Task: estimate the transition-state theory on HSE06-D3(BJ)//r2SCAN+rVV10 (no better than guessing on published processes) result for the initial uptake of B2H6 with no inhibitor on Ge(100)-(2×1) with H-Ge-Ge-H dimers versus OH-terminated amorphous SiO₂ (4.1 groups/nm²) (partial pressure of the precursor: 10 Pa) (remark: r2SCAN+rVV10 missed its lab check on sticking probabilities; first steps on ideal surfaces, not a film's selectivity; one patch of a glass that a learned potential made; the slab has a lower form; this approach missed its lab check on selectivity; uptake on H-terminated Ge is rough).
Answer: log10 of the uptake rate on hydrogen-terminated germanium relative to SiO₂ at 400 °C -2.7, log10 of the uptake rate on hydrogen-terminated germanium relative to SiO₂ at 500 °C -2.2 and log10 of the uptake rate on hydrogen-terminated germanium relative to SiO₂ at 600 °C -1.9